formula; symmetry; theory; result
ZnFe4B4; Pmmn; PBEsol, Reuss's bound at 300 K; Reuss-averaged bulk modulus at 300 K (PBEsol) 197.5 GPa
SnInCl3; R-3; r2SCAN+rVV10; formation energy per atom -1.1 eV per atom
PbPt3P; P4mm; PBEsol; "mass per unit volume 15.29 g cm⁻³; density of states at the Fermi energy 0.61 per eV per atom"
Al3AuMg2; R-3m; r2SCAN; "spectral width of the hyperbolic region 0.00 eV; CIELAB chroma C*_ab 4; CIELAB L* 89; colour coordinate a* 4; CIE b* 0.00; lowest of the three principal plasma energies 6.44 eV"
Li3Al2; R-3m; rev-vdW-DF2; atomic volume 16 Å^3/atom
CdScLi2; Fm-3m; r2SCAN; atomic volume 18 Å^3/atom
Pd2Li7; P-3m1; r2SCAN; "phonon-limited resistivity at 300 K along the most conductive direction (r2SCAN) 12.83 μΩ·cm; ratio of the largest to the smallest principal resistivity calculated with r2SCAN 1.21; electrical resistivity due to phonon scattering at 77 K, calculated with Ziman's formula and the r2SCAN functional 2.26 μΩ·cm; r2SCAN phonon-limited TCR at 300 K 0.38 % per K; r2SCAN Drude scattering time τ at 300 K 12.8 fs; ħω_p (r²SCAN) 5.14 eV"
RuTaSb; F-43m; r2SCAN; formation energy per atom -0.5 eV per atom
IrTiP; F-43m; r2SCAN; ε_s 23
P3NSe3; R3; r2SCAN; high-frequency dielectric constant ε_∞ (r2SCAN) 7.82
GaMgLi; P3m1; r2SCAN; formation energy per atom -0.2 eV per atom
RbH2IBr2; Cm; r2SCAN; net spin moment 0.0 μB per atom
Ca2NF; Fd-3m; r2SCAN; net spin moment 0.0 μB per atom
SbO2H; Cmc2_1; r2SCAN+D4; net spin moment 0.0 μB per atom
AlGaCdTe4; I-4; r2SCAN+rVV10, averaged at 300 K; average effective mass of holes 0.60 m₀
Sn4RbCs; F-43m; r2SCAN, from the optical spectrum; plasma frequency ω_p of the free electrons 6.23 eV